Calculated properties

Formula; Method; Shortest distance to an Rh atom at the transition state of the lowest-barrier hop [Å]; Height h at the TS of the most favorable hop, above the top atom of the clean surface [Å]; Bader charge at the transition state of the lowest-barrier hop [e]; Hirshfeld spin moment (absolute value) of the diffusing adatom at the top of the lowest hopping barrier [Bohr magnetons]
single S atom adsorbed on Rh(111); PBEsol; 2.19; 1.70; -0.25; 0.00